First-principles data

- monoclinic HfO₂ (P2₁/c, monoclinic), interstitial Li paired with Si replacing Hf, charge 0, spin 1/2, about C1 symmetry, nucleus: O with 1 Si at 1.64 Å and 2 Hf at 2.10 to 2.18 Å, 1.64 Å from the atom with the most spin: HSE (remark: this charge is never the stable one) Fermi contact hyperfine coupling a_iso of ¹⁷O -41.2 MHz, electron–nuclear dipolar coupling constant T for ¹⁷O (A∥ = A_iso + 2T) -9.50 MHz, e²qQ/h for ¹⁷O -2.88 MHz, asymmetry parameter of the electric-field-gradient (EFG) tensor 0.67, Voronoi atomic spin population ρ 0.053 electrons, l = 0 projected spin population in the atom's PAW sphere 0.005 electrons
- theta-Al₂O₃, O monovacancy paired with Ga replacing Al, charge -1, spin 1/2, on the Al site with 4 O at a mean 1.77 Å and the O site with 3 Al at a mean 1.79 Å, about C1 symmetry, nucleus: O with 3 Al at 1.75 to 1.89 Å, 1.89 Å from the atom with the most spin: PBEsol on HSE06 geometries Fermi contact hyperfine coupling a_iso of ¹⁷O -62.2 MHz, electron–nuclear dipolar coupling constant T for ¹⁷O (A∥ = A_iso + 2T) -5.59 MHz, e²qQ/h for ¹⁷O 2.41 MHz, Voronoi atomic spin population ρ 0.052 electrons